First-principles data

compound; space group; case; theory; remark; result
Ba3CaSi8; R32; -; HISS; -; volume 24.1 Å³/atom
Mg2Cd2HgTe5; R3m; -; PBEsol; -; "harmonic mean of the directional hole effective masses 0.156 mₑ; G_VRH 12.95 GPa; Hill Young's modulus EH 35.02 GPa; elastic stiffness c11 61.28 GPa; elastic stiffness c12 31.24 GPa"
CuAlCOCl4; P-1; +1% uniaxial strain along [100], other dimensions held; rVV10; without LO-TO splitting; ω_max(Γ) 2078 cm⁻¹
B5As2P3; R3m; -; HSE06; -; calculated lowest direct band-gap energy E_dir 3.481 eV
CsBrF6; R-3m; +2.25% biaxial strain in the (11-20) plane; PET-OMat-S+D3(BJ) (machine-learned potential); -; "E_strain 1.231 meV atom⁻¹; ⟨σ∥⟩ (tension positive) 0.440 GPa"
Ba2La2InGa3Al4; I4mm; on the lattice of Ba2Sr2InGa3Al4; PBEsol; -; N(E) within ~0.4 eV of EF 0.723 states/eV per atom
barium triselenide; P-42_1m; -; PBEsol; -; formation enthalpy -1.09 eV atom⁻¹
Y2Rh4Ga3BC2; Amm2; -; PBEsol; -; "N(E) within ~0.4 eV of EF 0.498 states/eV per atom; max. Γ phonon freq. (computed cell) 990.9 cm⁻¹"
TiPdNiSi; F-43m; -; PBEsol+DMFT; -; "long-time d-shell moment in the paramagnet (maximum over sites) 0.131 Bohr magnetons; largest instantaneous d-shell moment m_inst 1.596 Bohr magnetons; quasiparticle mass enhancement 1.230"
germanium; P4_32_12; -; HSE06; -; calculated VBM–CBM gap 0.94 eV
Y2ScInN4; P4/mmm; -0.5% biaxial strain in the (001) plane; M06-2X; doubtful; calculated lowest direct band-gap energy E_dir 4.220 eV
P4Se3O4; Amm2; -; HSE06; doubtful: it relaxed to a cell whose proportions differ from the given one's by over 8%; formation enthalpy -0.49 eV atom⁻¹
GeInF5; C2/c; -; HSE06+BSE; -; "EB of the lowest-lying direct exciton 1.146 eV; refractive index at 589 nm including excitonic effects 1.785"
Heusler TiRu2Sn; -; -; LDA; -; volume 14.8 Å³/atom
RbK2ReO4; I-4; -; SevenNet-0 (machine-learned potential); -; lowest optical-branch frequency at the BZ center (negative for an imaginary mode) 67.99 cm⁻¹
AlPOTe3; P1; -; MACE-MPA-0 (machine-learned potential); -; bulk modulus B0 19 GPa
K2CuI; Cmcm; -; PET-MAD-S 1.6 (machine-learned potential); without LO-TO splitting; ω_max(Γ) 226 cm⁻¹
Ti3CN2; Cm; -; PET-OMAD-S (machine-learned potential); -; bulk modulus B0 241 GPa
MgCdSSe; P3m1; -; HSE06@PBE; -; calculated lowest direct band-gap energy E_dir 2.660 eV
Ga9NAs8; P31m; +2.4% biaxial strain in the (10-10) plane; r²SCAN+rVV10; -; volume 21.7 Å³/atom
Hg3Zn5S5Se3; P3m1; -; PET-OMAD-S (machine-learned potential); -; bulk modulus B0 62 GPa
Ruddlesden-Popper Ba2ZrO4; I4/mmm; at 3 GPa; r²SCAN+D3(BJ); -; static dielectric constant 29.7
BiSb3Te6; Cm; -; rVV10; -; formation enthalpy -0.13 eV atom⁻¹
SnPbGe3Si3; Pm; +1.6% biaxial strain in the (001) plane; r2SCAN; -; "E_strain 5.796 meV atom⁻¹; ⟨σ∥⟩ (tension positive) 2.181 GPa"
Ti2Os3P2; R3m; -; PET-OMat-S (machine-learned potential); -; formation enthalpy -0.39 eV atom⁻¹
WRh5Al4; P4/mmm; -; SevenNet-l3i5 (machine-learned potential); -; volume 13.9 Å³/atom
Mg2Zn2SSe3; R3m; on the lattice of Cd2Zn2SSe3; evGW0@r²SCAN; -; calculated lowest direct band-gap energy E_dir 3.066 eV
molybdenum mononitride; P6_3/mmc; -0.5% uniaxial strain along [0001]; rev-vdW-DF2; -; "N(E) within ~0.2 eV of EF 0.387 states/eV per atom; E_strain 0.563 meV atom⁻¹; tension-positive uniaxial stress -3.277 GPa"
ZrPtNi4; F-43m; at 2.5 GPa; HSE06; -; N(E) within ~0.2 eV of EF 0.567 states/eV per atom
TaNi2Al3; P4/mmm; -; SCAN+rVV10; -; volume 13.0 Å³/atom
Mg2Co3In; Cmmm; -; HSE06; doubtful; volume 16.9 Å³/atom
Cs2TeO4; I-42m; -; SevenNet-0+D3(BJ) (machine-learned potential); -; formation enthalpy -1.44 eV atom⁻¹